First-principles data

crystal, symmetry, functional, result
trigonal MgNdCo₂P₂, P3̄m1, PBEsol, ΔE_f -0.83 eV/atom
orthorhombic TaNb₂Co₆Cu₃, Immm, PBEsol, average volume per atom 12.0 Å³ per atom